1. MoTe2, sheet, -1% uniaxial strain in its plane, at right angles to a shortest lattice vector: PBE energy relative to the unstrained cell 0.937 meV/atom, uniaxial stress, positive in tension -0.876 N/m
2. rhombohedral HfZr2V2N5 (space group R-3m), +3% (11-20) biaxial strain: PET-MAD-S 1.6 (machine-learned potential) energy relative to the unstrained cell 25.68 meV/atom, mean in-plane stress, positive in tension 12.48 GPa
3. tetragonal GeScSbTe4 (space group I-4m2), uniaxially strained by +0.75% along [001]: LDA energy relative to the unstrained cell 0.593 meV/atom, uniaxial stress, positive in tension 0.836 GPa
4. rhombohedral CoNiSi4 (space group R-3m), +4.5% strain along the [0001] axis, no transverse cell relaxation: MACE-MPA-0 (machine-learned potential) energy relative to the unstrained cell 21.23 meV/atom, uniaxial stress, positive in tension 10.49 GPa
5. rhombohedral Pb3HgMgTe5 (space group R3m), +2.4% strain along the [0001] axis, no transverse cell relaxation: PBE energy relative to the unstrained cell 3.376 meV/atom, uniaxial stress, positive in tension 1.370 GPa
6. Ba5Bi3 (space group P63/mcm), +1% uniaxial strain along [1-100]: PET-OMat-S (machine-learned potential) energy relative to the unstrained cell 0.571 meV/atom, uniaxial stress, positive in tension 0.399 GPa
7. tetragonal LuSi2NbO8 (space group I-4m2), +3% (001) biaxial strain: PBEsol (remark: doubtful) energy relative to the unstrained cell 20.69 meV/atom
8. orthorhombic WMoO6 (space group Imma), +0.5% (100) biaxial strain: r2SCAN energy relative to the unstrained cell 0.673 meV/atom, mean in-plane stress, positive in tension 1.919 GPa
9. wurtzite InN (space group P63mc), +1.5% strain along the [1-100] axis, no transverse cell relaxation: PBEsol energy relative to the unstrained cell 2.018 meV/atom, uniaxial stress, positive in tension 3.180 GPa
10. orthorhombic In7GaP4As4 (space group Pmm2), +0.8% (001) biaxial strain: PBE energy relative to the unstrained cell 0.778 meV/atom, mean in-plane stress, positive in tension 0.560 GPa
11. tetragonal In3GaSe4 (space group I422), +2.4% (110) biaxial strain: PBE energy relative to the unstrained cell 5.235 meV/atom, mean in-plane stress, positive in tension 1.200 GPa
12. orthorhombic BaSnHf2O6 (space group Amm2), uniaxially strained by +0.5% along [100]: PBE energy relative to the unstrained cell 0.260 meV/atom, uniaxial stress, positive in tension 1.211 GPa
13. orthorhombic InGaAsSb (space group Pmm2), (001) biaxial strain, ε_∥ = +1.5%, ε_⊥ = 0: PBEsol energy relative to the unstrained cell 4.037 meV/atom, mean in-plane stress, positive in tension 1.685 GPa
14. trigonal Mg2GeO4 (space group P-3m1), +1% (0001) biaxial strain: rigid-ion Morse (force field) energy relative to the unstrained cell 1.394 meV/atom, mean in-plane stress, positive in tension 1.896 GPa
15. rhombohedral NiAg (space group R-3m), uniaxially strained by +1.5% along [0001]: SevenNet-l3i5 (machine-learned potential) energy relative to the unstrained cell 1.618 meV/atom, uniaxial stress, positive in tension 2.329 GPa
16. wurtzite AlN (space group P63mc), +2.4% biaxial strain in the (11-20) plane: PBE+D3 energy relative to the unstrained cell 15.08 meV/atom, mean in-plane stress, positive in tension 9.346 GPa
17. monoclinic Ga4As3Sb (space group Cm), +0.5% (001) biaxial strain: PBEsol energy relative to the unstrained cell 0.375 meV/atom, mean in-plane stress, positive in tension 0.591 GPa
18. TiO2-II, uniaxially strained by +0.5% along [001]: PET-MAD-S 1.6 (machine-learned potential) energy relative to the unstrained cell 0.223 meV/atom, uniaxial stress, positive in tension 1.381 GPa
19. monoclinic Co3Ni3P2As4 (space group Cm), +0.8% (010) biaxial strain: MACE-MPA-0 (machine-learned potential) energy relative to the unstrained cell 0.864 meV/atom, mean in-plane stress, positive in tension 1.239 GPa
20. Fe2STe, two-dimensional structure, uniaxial strain of +2.4% in the sheet plane, transverse to the shortest primitive vector: BLYP (remark: doubtful) energy relative to the unstrained cell 17.71 meV/atom, uniaxial stress, positive in tension 2.524 N/m
21. LaBiAl2O6 (space group R32), -4.5% biaxial strain in the (0001) plane, other dimensions held: PBE energy relative to the unstrained cell 72.73 meV/atom, mean in-plane stress, positive in tension -25.31 GPa
22. cubic Cu2O (space group Pn-3m), uniaxially strained by +1.5% along [111]: PET-MAD-S 1.6 (machine-learned potential) energy relative to the unstrained cell 0.231 meV/atom, uniaxial stress, positive in tension 0.344 GPa
23. NaCl-type SnSe, +2.4% (110) biaxial strain: PET-OMat-S (machine-learned potential) energy relative to the unstrained cell 7.872 meV/atom, mean in-plane stress, positive in tension 1.815 GPa
24. trigonal CdZnO2 (space group P3m1), -3% strain along the [0001] axis, no transverse cell relaxation: PBEsol energy relative to the unstrained cell 8.096 meV/atom, uniaxial stress, positive in tension -5.908 GPa
25. osbornite (TiN), +1.5% (001) biaxial strain: MEAM (force field) energy relative to the unstrained cell 8.809 meV/atom, mean in-plane stress, positive in tension 9.453 GPa
26. tetragonal LaGaAs (space group I-4m2), -1% (100) biaxial strain: PET-OMat-S (machine-learned potential) energy relative to the unstrained cell 1.564 meV/atom, mean in-plane stress, positive in tension -0.993 GPa
27. alpha-quartz GeO2, uniaxially strained by +1.5% along [11-20]: PBE energy relative to the unstrained cell 0.449 meV/atom, uniaxial stress, positive in tension 0.745 GPa
28. tetragonal InPb4Te5 (space group I4/mmm), uniaxially strained by -2% along [100]: PBEsol energy relative to the unstrained cell 1.816 meV/atom, uniaxial stress, positive in tension -0.914 GPa
29. trigonal CdZnSeTe (space group P3m1), +0.75% (11-20) biaxial strain: Stillinger-Weber (force field) energy relative to the unstrained cell 0.954 meV/atom, mean in-plane stress, positive in tension 0.734 GPa
30. BaCaZr2O6 (space group Imm2), -2.25% uniaxial strain along [100]: PBE energy relative to the unstrained cell 4.994 meV/atom, uniaxial stress, positive in tension -4.820 GPa
31. orthorhombic ZrTi7N4 (space group Amm2), -3% strain along the [001] axis, no transverse cell relaxation: PET-MAD-S 1.6 (machine-learned potential) energy relative to the unstrained cell 15.31 meV/atom, uniaxial stress, positive in tension -13.35 GPa
32. monoclinic NbW2Ta (space group P2/m), -2.4% (001) biaxial strain: PET-OMat-S (machine-learned potential) energy relative to the unstrained cell 17.32 meV/atom, mean in-plane stress, positive in tension -7.123 GPa